Computed values

## monoclinic CGeSi₆ (space group #8)
PBEsol results
lowest zone-center optical phonon frequency (negative if imaginary): 87.95 cm⁻¹